crystal  space group  theory  remark  ΔEf [eV per atom]
TaNbW2  Imm2  PBEsol  -  -0.08
trigonal Pb2CdI6  P-31m  r2SCAN+D3(BJ)  -  -0.97
orthorhombic ZnSb2  Pna21  r2SCAN+rVV10  doubtful: it includes the strain energy of another functional's geometry  -0.04
trigonal ZrMoGeS6  P3m1  rVV10  -  -0.85
monoclinic TaNbWCu3  Pm  HSE06  doubtful: it includes the strain energy of another functional's geometry  0.28
orthorhombic NbRuN2  Pmc21  r2SCAN  -  -0.41
orthorhombic CuRh3Al4  Pmmm  OFR2  -  -0.85
monoclinic SrBiF5  C2/c  MS2  doubtful: it includes the strain energy of another functional's geometry  -2.97
MoRhCu4  F-43m  PET-OMAD-S (machine-learned potential)  -  0.09
trigonal BaGa2H2  P-3m1  mBEEF  -  -0.49
monoclinic ordered Ba0.875Sr0.125Si2  Pm  vdW-DF3-opt1  doubtful: it includes the strain energy of another functional's geometry  -0.40
tetragonal Mg3Sc2Os  P4/mmm  PBEsol  -  -0.22
CaCu2GaSi  I4mm  PBEsol  -  -0.38
tetragonal HfIn2Al  I-4m2  r2SCAN  -  -0.20
cubic Ca6AlPbO2  Fm-3m  HSE06  -  -1.43
orthorhombic Ag3NbS2Se2  Cmm2  r2SCAN  -  -0.55
cubic Nb6PtSn  Pm-3  LDA  -  -0.29
cubic Ti3TaC  Pm-3m  r2SCAN+D3(BJ)+SOC  -  -0.33
LaYGaZn  F-43m  PBEsol  -  -0.46
cubic W3Ag  Pm-3m  HSE06  doubtful: it includes the strain energy of another functional's geometry  0.66
orthorhombic ordered MgZn0.5Cd0.5TiO4  Imm2  SevenNet-l3i5 (machine-learned potential)  -  -2.44
CaRuRhAs2  I-4m2  optB88-vdW  -  -0.69
monoclinic NaLiMgCl4  P2/m  r2SCAN  -  -2.12
monoclinic BiSbSe2Te  P21/m  r2SCAN+D3(BJ)  -  -0.28